DFT results

Calculations on an O atom (in C3H6O; bonded to C, and to Si of the surface) of reacted acetone (inserted into a surface Si-O bond) on amorphous SiO₂ surface with F at an areal density of 4.1 atoms/nm² (coverage 0.69 per nm²) with HSE06 ΔSCF on r2SCAN+rVV10 geometries (remark: its lab check passed, but had no case like this; one small patch, and a learned potential made the glass; the surface is metastable, as it has a lower form; other products may be lower) yield an EB(O 1s) (adsorbate-free surface E_vac = 0, calibrated to one experimental line) of 538.25 eV and a ΔEB(O 1s) relative to the substrate line of -0.55 eV. With r2SCAN ΔSCF on r2SCAN+rVV10 geometries, we obtain for an O atom (bonded to H and S; donating an H bond to O) of intact adsorbed MeSO3H on hydroxylated m-HfO₂(1̄11) slab with 2.3 singly coordinated and 2.3 bridge-bonded OH groups per nm² of surface (coverage 0.76 per nm²) (remark: its lab check passed, but had no case like this; at best metastable, as a reacted form is lower) an EB(O 1s) (adsorbate-free surface E_vac = 0, calibrated to one experimental line) of 539.86 eV, a ΔEB(O 1s) relative to the substrate line of 4.65 eV, an O 1s CLS in the initial-state approximation, relative to the substrate peak of 3.13 eV and a ΔBE_final(O 1s) vs. substrate peak of 1.52 eV. Calculations on a surface O atom (bonded to H and 2 Al; accepting an H bond from O, donating an H bond to Cl; 2.5 Å below the adsorbate-free surface's top heavy atom) beside intact adsorbed TaCl5 on amorphous Al₂O₃ surface with OH at an areal density of 7.2 nm⁻² (coverage 0.90 per nm²) with PBEsol ΔSCF on r2SCAN+rVV10 geometries (remark: its lab check passed, but had no case like this; one small patch, and a learned potential made the glass; the surface is metastable, as it has a lower form; a bond of the surface opens) yield an EB(O 1s) (adsorbate-free surface E_vac = 0, calibrated to one experimental line) of 537.90 eV and a ΔEB(O 1s) relative to the substrate line of 1.86 eV.